Within PBEsol, tetragonal Rh5Fe (No. 123) (under an applied pressure of 5 GPa) (remark: not the ground state) is found to have a net magnetization of 0.4 μB per atom.
Within vdW-DF2, monoclinic Ti5CrN6 (No. 12) (remark: not the ground state) is found to have a net magnetization of 0.2 μB per atom.
tetragonal SrVNiAs2 (No. 119) was studied in PBEsol+SOC, where its net magnetization equals 0.2 μB per atom.
orthorhombic Co5GaC2 (No. 71) (-0.5% equibiaxial strain in (001)) was studied in PBEsol (remark: doubtful), where its net magnetization equals 0.0 μB per atom.
Within optPBE-vdW, trigonal Ba3FeSn2O9 (No. 164) (+0.8% uniaxial strain parallel to [11-20]) is found to have a net magnetization of 0.3 μB per atom.
Within rVV10, tetragonal Co5CuAl4 (No. 123) (under an applied pressure of 5 GPa) is found to have a net magnetization of 0.1 μB per atom.
trigonal Hf4VSSe9 (No. 156) (in the unit cell of Hf4ZrSSe9) was studied in sX-LDA, where its net magnetization equals 0.1 μB per atom.
orthorhombic Mo3VO8 (No. 25) was studied in HSE06 (remark: doubtful), where its net magnetization equals 0.1 μB per atom.
Within r2SCAN, tetragonal GdMnSi (No. 129) (+0.5% equibiaxial strain in (100)) is found to have a net magnetization of 3.2 μB per atom. Experiment gives unstrained GdMnSi (PbFCl type, P4/nmm) a saturation moment per atom of 1.7 μB (77 K, magnetisation).
Within TM, tetragonal ordered MnS0.5Se0.5 (No. 141) (in the unit cell of Mg2SSe) is found to have a net magnetization of 2.4 μB per atom.
tetragonal NpPd2Ge2 (No. 139) was studied in PBEsol, where its net magnetization equals 0.8 μB per atom.
Within r2SCAN, orthorhombic Co3Pd4Ni (No. 25) is found to have a net magnetization of 1.0 μB per atom.
monoclinic Rh5Co (No. 10) (moments aligned ↑↑↓) was studied in PBEsol, where its net magnetization equals 0.1 μB per atom.
orthorhombic CoCuO4 (No. 65) was studied in r2SCAN-L, where its net magnetization equals 0.5 μB per atom.
Within r2SCAN, orthorhombic Nb2WVO8 (No. 65) (remark: not the ground state) is found to have a net magnetization of 0.2 μB per atom.
Within PBEsol, hexagonal UAs (No. 194) (starting prototype: wurtzite) is found to have a net magnetization of 1.4 μB per atom.
Within vdW-DF-cx, tetragonal V2ZrCo3 (No. 123) is found to have a net magnetization of 0.2 μB per atom.
Within HSE06, K2NaUCl6 (Fm-3m) is found to have a net magnetization of 0.3 μB per atom.
tetragonal SrMoFeP2 (No. 119) (parallel (FM) spin order) was studied in HISS, where its net magnetization equals 0.6 μB per atom.
cubic FeIr3 (No. 221) (in the unit cell of UIr3) was studied in TM, where its net magnetization equals 0.9 μB per atom.
cubic CoV (No. 221) was studied in PBEsol+SOC, where its net magnetization equals 0.9 μB per atom.
tetragonal PrSCl (No. 129) (under +1.2% shear between [110] and [001]) was studied in PBEsol, where its net magnetization equals 0.7 μB per atom.
Within LDA, tetragonal Na2MnSnSe4 (No. 82) is found to have a net magnetization of 0.0 μB per atom.
rhombohedral VCrO2 (No. 166) (120-degree spiral spin configuration) was studied in WC, where its net magnetization equals 0.0 μB per atom.
Within r2SCAN, PdCoNi4 (Pmmm) is found to have a net magnetization of 0.9 μB per atom.
C1b MnPtSn was studied in r2SCAN+SOC, where its net magnetization equals 1.3 μB per atom. Experimentally, MnPtSn (F-43m) has a saturation moment per atom of 1.17 μB (C1b).
monoclinic Co3NiAl2 (No. 8) (+1.6% equibiaxial strain in (100)) was studied in r2SCAN, where its net magnetization equals 0.8 μB per atom.
Within PBEsol, tetragonal Ti2Co4CuRh (No. 123) (under an applied pressure of 7.5 GPa) is found to have a net magnetization of 0.1 μB per atom.
Within rMS-RPBEl, tetragonal Ni4Pt4Cu (No. 139) (+3% equibiaxial strain in (110)) is found to have a net magnetization of 0.5 μB per atom.
AcFeO6Br (P312) was studied in r2SCAN (remark: doubtful: the run may have ended in a false, metastable or unconverged electronic or spin state), where its net magnetization equals 0.4 μB per atom.
hexagonal Ru9Co (No. 187) was studied in PBEsol, where its net magnetization equals 0.1 μB per atom.
Within AM05, monoclinic Mg2ScMoO6 (No. 12) is found to have a net magnetization of 0.1 μB per atom.